First-principles data

Q: What does HSE06 give for a Si vacancy near the interface of Al2O3 on 4H-SiC(0001) (5.9 Å into the 4H-SiC from interface 1, the Si face, (0001), of 4H-SiC against Al2O3, at a site bonded to 4 C) (remark: one site in one model; this method missed its lab check)?
A: The isotropic C-13 hyperfine coupling of the atom with the most spin at charge state -2 is 60.7 MHz.

Task: estimate the HSE06 on r2SCAN geometries result for an In atom (bonded to 4 O; 3.44 Å from the defect) at interstitial H (charge -1; as H on metal; nearest metals Zn at 1.9 Å, In at 1.9 Å, Zn at 2.1 Å, Zn at 2.2 Å and In at 3.4 Å) in amorphous In-Ga-Zn oxide (In:Ga:Zn = 2:1:3) (remark: such values missed their lab check, which had only other elements; a learned potential made the glass; usually not the lowest form at this charge; includes a lasting rearrangement of the glass).
Answer: nuclear quadrupole interaction constant C_Q(¹¹⁵In) -303 MHz